r2SCAN+D3(BJ)-ATM gives TeSe3O in P1 ((010)-plane biaxial strain: -1%) a computed smallest direct gap of 1.695 eV.
PBEsol+D3(BJ) gives Al3GaPNAs2 in Amm2 a computed electronic band gap of 0.00 eV.
rVV10 gives Sn3Nb4Zr4Ge in Amm2 (remark: doubtful: it includes the strain energy of another functional's geometry) an E_form of -0.37 eV atom⁻¹.
DFT-HSE06 gives CaTiO3 (calcium titanium oxide) in Imma (using the CaSnO3 cell parameters) a mean distance to the closest neighbouring atom of 2.104 Å and an average distance from the Ti site to its 6 nearest neighbors of 2.012 Å.
DFT-PBEsol predicts that Be4SeO3 in P-43m has a bulk modulus K of 154 GPa.
DFT-r2SCAN predicts that Nb2TiSi2C5 in P3m1 has an average DOS within approximately ±0.2 eV of the Fermi level of 0.358 states/eV per atom.
DFT-HSE06 predicts that LuScCu2O2Te2 in P4mm has an E_form of -1.90 eV atom⁻¹.
rev-vdW-DF2 gives LiO2Cl in Cmcm (at 3 gigapascals) (remark: doubtful: the differences between the cells may be largely numerical noise or rounding; without LO-TO splitting) a highest optical phonon frequency at Γ of 763 cm^-1.
DFT-PBEsol gives PdPtTiY in F-43m an E_form of -0.72 eV atom⁻¹.
DFT (LDA) predicts that NaAsSe2 in R3m has an E_form of -0.52 eV atom⁻¹.
PET-OMat-S (machine-learned potential) predicts that Ta2Nb2AsBi3 in Pmm2 has a volume per atom of 22.0 Å^3/atom.
SCAN+rVV10 gives In2Mg6N in Fm-3m an average DOS within approximately ±0.2 eV of the Fermi level of 0.426 states/eV per atom.
DFT-PBEsol gives TaScB2 in Amm2 (remark: without LO-TO splitting) a highest optical phonon frequency at Γ of 718 cm^-1.
MACE-MPA-0 (machine-learned potential) predicts that CuNiSr2Sb2 in P-6m2 ((0001)-plane biaxial strain: -1.2%) has a volume per atom of 25.6 Å^3/atom.
DFT-PBEsol gives Al3Ni2Ti in P4/mmm a volume per atom of 13.1 Å^3/atom.
r2SCAN+D3(BJ) gives SbN2Se2 in C2/m a unit-cell parameter a of 6.670 Å, a cell length b of 3.824 Å, a lattice parameter c of 10.02 Å, a mass density of 4.032 g cm⁻³, a mean distance to the closest neighbouring atom of 2.095 Å and a mean Se–neighbor distance (3 nearest neighbors) of 2.765 Å.
DFT-r2SCAN gives Al2O3 (aluminium oxide) in Cmc2_1 ((001)-plane biaxial strain: +1%) a lowest Γ-point phonon frequency excluding acoustic modes (imaginary reported as negative) of 170.5 cm^-1, a direction-averaged lattice contribution to the thermal conductivity at 300 K of 37.30 W/m-K and a mean κ_lat of the monoisotopic crystal at T = 300 K of 37.37 W/m-K. Experimentally, unstrained Al2O3 (α, R-3c) has a thermal conductivity of 30 W/(m K) (298 K).
PET-OMAD-S (machine-learned potential) predicts that Sn2CaBaTe4 in P2/m (remark: without LO-TO splitting) has a highest optical phonon frequency at Γ of 159 cm^-1.
DFT-PBEsol predicts that Cu4PdSb in F-43m (at 4 gigapascals) has an average DOS within approximately ±0.2 eV of the Fermi level of 0.385 states/eV per atom.
rigid-ion Morse (force field) gives Mg3ZnSi2O8 in Cm (+2% uniaxial strain along [001]) a volume per atom of 9.2 Å^3/atom.
MACE-MPA-0 (machine-learned potential) predicts that CsNCO in R3m has a volume per atom of 27.1 Å^3/atom.
DFT-PBEsol gives ZrNi2Cu in P4/mmm an elastic stiffness c13 of 110.6 GPa, an elastic stiffness c33 of 316.9 GPa, an elastic stiffness c44 of 63.86 GPa, a Drude plasma energy ħω_p averaged over directions of 4.196 eV, a Drude ħω_p (ab-plane component) of 4.642 eV and a c-axis Drude plasma frequency of 3.115 eV.
r2SCAN+rVV10 gives Ca4N2Se in Cmcm (remark: doubtful: it includes the strain energy of another functional's geometry) an E_form of -1.36 eV atom⁻¹.
SG4 predicts that Au2Ca2AsP in P3m1 has a volume per atom of 21.0 Å^3/atom.